Computed values

N12 run on orthorhombic dicalcium stannate (Ca2SnO4) (space group Pbam, No. 55), magnesium incorporated on the tin sublattice (MgSn), 1 in every 4 substituted finished: calculated widest band gap in the vicinity of the Fermi level = 2.913 eV, calculated energy gap between occupied and unoccupied states = 0.000 eV; vs observed: undoped Ca2SnO4 (Pbam): band gap 5.05 eV
hybrid DFT (HSE06) run on cubic Sr2RuAlO6 (space group Fm-3m, No. 225), neutral aluminum vacancy (VAl), 40-atom supercell (remark: not the ground state; doubtful) finished: calculated widest band gap in the vicinity of the Fermi level = 0.874 eV, calculated energy gap between occupied and unoccupied states = 0.874 eV, total spin moment per cell = 3 μB, largest single-site spin moment (m_max) = 2.042 μB